Simulation summary

crystal; space group; functional; result
monoclinic Na2 Se3 Ti1; No. 12; DFT (r2SCAN); "a-axis electron effective mass 1.5 m_e; electron effective mass along the b axis 2.5 m_e; electron effective mass perpendicular to the ab plane 10 m_e"
triclinic C17H10BrNO3; No. 2; r2SCAN+rVV10; m_h* along a 2.4 m_e